Simulation summary

* Ti7VSi8 (space group Pmmm, no. 47), Mn incorporated on the Ti sublattice (site 5 of 5), 1 in 14: PET-OMat-S (machine-learned potential) energy of substitution 0.80 eV
* Pt2CuIn4 (space group R-3m, no. 166): LDA calculated energy band gap 0.00 eV
* MgCdHgS3, thin (010)-oriented layer, about 8 Å thick ({100} on the underlying tetragonal axes): PBEsol electron affinity 4.37 eV
* Ti2AgCu3 (space group P3m1): MACE-MPA-0 (machine-learned potential) B0 111 GPa
* Sc4Ge2O(100) slab (space group I4/mmm, no. 139), 8.3 Å film: r2SCAN γ_surf 1.29 J/m2
* Cs2BaCd2O4(010) slab (space group C2/m, no. 12), 7.9 Å film: rVV10 calculated energy band gap 1.50 eV
* Pt3Si (space group Pnma, no. 62), Zn incorporated on the Pt sublattice (site 2 of 2), 1 in 24: PBEsol D(E) averaged from about 0.4 eV below to about 0.4 eV above EF 0.317 states/eV per atom
* wolframite InTaO4 (space group P2/c), Ni substituting for Ta, 1 in 4: PBEsol net μ_spin per cell 1 μB, maximum local spin moment 0.292 μB
* TiAg4 (space group Immm): SevenNet-l3i5 (machine-learned potential) Hill shear modulus 29.71 GPa, VRH Young's modulus 81.38 GPa, ν_VRH 0.370, polycrystalline longitudinal elastic wave velocity vl 3.998 km/s, shear sound speed (polycrystalline) 1.818 km/s, Debye temperature from elastic constants 234.1 K
* Sc2MoSi2(100) slab (space group P4/mbm, no. 127), 10.0 Å film: r2SCAN work function Φ 3.70 eV
* VPdAu (space group I4mm, no. 107): r²SCAN+D3(BJ) D(E) averaged from about 0.2 eV below to about 0.2 eV above EF 0.988 states/eV per atom, avg. Fermi velocity vF 3.329 10⁵ m/s
* Ti6CrMn5 (space group Cmmm, no. 65): r2SCAN (remark: doubtful) cell parameter a 4.309 angstrom, b-axis lattice constant 12.92 angstrom, cell length c 6.096 angstrom, calculated density 6.008 g/cm^3, nearest-neighbor distance averaged over all atoms 2.607 angstrom, average distance from Mn to its 8 nearest neighbors 2.642 angstrom
* CdInAsS (space group R3m), (11-20) surface, 8.5 Å film: HSE06 γ_surf 0.43 J/m2
* Au2Cu3In(10-10) slab (space group P-62m, no. 189), 17.0 Å film: HSE06 calculated energy band gap 0.00 eV
* MoIrO6 (space group P4/mnc, no. 128), Os incorporated on the Ir sublattice, 1 in 4: PBEsol D(E) averaged from about 0.4 eV below to about 0.4 eV above EF 0.344 states/eV per atom
* MnAu6CdAg (space group Cm, no. 8): r2SCAN (remark: doubtful: it includes the strain energy of another functional's geometry) formation energy per atom -0.17 eV atom⁻¹